DFT results

We ran r2SCAN on F incorporated interstitially at a (110) twin boundary (TB) in MnP-type NiSi (solute coverage 1.47 atoms/nm²) (remark: not checked against measurements) and found that its segregation energy from the same sort of site in bulk NiSi (negative if bound) (most stable site) is -0.85 eV.